WTa3Se2Te6 (P3m1, No. 156) by rev-vdW-DF2 => E_f -0.32 eV atom⁻¹